{"formula": "barium palladium sulfide BaPdS2", "sg": "Cmcm", "xc": "optB86b-vdW", "mean atomic volume [Å³ per atom]": 25.1}
{"formula": "B2CCeFe2", "sg": "I4/mmm", "case": "spin-unpolarized", "xc": "r2SCAN", "enthalpy of formation [eV atom⁻¹]": -0.14}
{"formula": "ordered Rb0.5K0.5CuF3", "sg": "P4/mcc", "xc": "r2SCAN", "largest local moment [μ_B]": 0.72, "spontaneous magnetization [T]": 0.00, "lowest energy among non-FM spin configurations, referenced to FM [meV per magnetic atom]": -56}
{"formula": "chromium vanadium tungsten oxide Cr2VWO8", "sg": "C2/m", "xc": "r2SCAN+U", "largest local moment [μ_B]": 2.39, "spontaneous magnetization [T]": 0.66, "lowest energy among non-FM spin configurations, referenced to FM [meV per magnetic atom]": 6}
{"formula": "Bi2S3Sn2Te2", "sg": "P-3m1", "xc": "r2SCAN+rVV10", "total magnetic moment per atom [μB/atom]": 0.00}
{"formula": "vanadium iron ruthenium silicide VFeRuSi", "sg": "F-43m", "xc": "r2SCAN+rVV10", "total magnetic moment per atom [μB/atom]": 0.00}
{"formula": "manganese iron germanide MnFe2Ge2", "sg": "Pmma", "xc": "r2SCAN", "mean atomic volume [Å³ per atom]": 14.1}
{"formula": "sodium magnesium fluoride NaMgF3", "sg": "Pm-3m", "xc": "PBEsol", "total magnetic moment per atom [μB/atom]": 0.00}